{"formula": "SiO2 on Si(001) under 1.5% biaxial tension", "case": "Si atom (bonded to 1 H at 1.49 Å and 4 O at 1.69 to 1.75 Å; bonded to the added H; 4.3 Å into the amorphous SiO2 from the interface) at interstitial H (charge -1; 5.3 Å into the amorphous SiO2 from the interface) in a stack", "xc": "PBEsol ΔSCF on HSE06 geometries", "remark": "atoms' shifts narrowly missed their lab check; one small model of the interface; the frozen core made Si's shifts 12% too large in test molecules; includes this model's interface dipole", "core-level Si 2p binding-energy shift (relative to the mean line inside the Si without the defect) [eV]": 1.95, "initial-state part of the Si 2p shift (relative to the mean line inside the Si without the defect) [eV]": -0.19, "final-state (screening) part of the Si 2p shift (relative to the mean line inside the Si without the defect) [eV]": 2.14}